DFT results

DFT-r2SCAN predicts that an O atom (bonded to 2 In and 1 Ga; 3.10 Å from the defect) at an O vacancy holding two H (charge +2; as one H on metal and a hydroxyl; the missing O was bonded to 3 In and 1 Zn; nearest metals In at 1.8 Å, Zn at 2.0 Å, In at 2.4 Å, In at 2.6 Å and Ga at 3.5 Å) in amorphous InGaZnO4 (remark: such values missed their lab check; a learned potential made the glass; includes a lasting rearrangement of the glass) has a quadrupole coupling C_Q of ¹⁷O of 5.82 MHz and a field-gradient asymmetry η of 0.09.